Calculated properties

Within DFT-PBEsol, the neutral calcium vacancy in tetragonal Ca2ZnGa4Al3 (P-4m2, no. 115) (30-atom simulation cell, with respect to the elemental phases) is found to have a formation energy of 2.57 eV.